First-principles data

Formula & Symmetry & Functional & Net moment [μB/atom] \\
\hline
Zr₅Si₂As₂ & Cmce & r2SCAN meta-GGA & 0.0 \\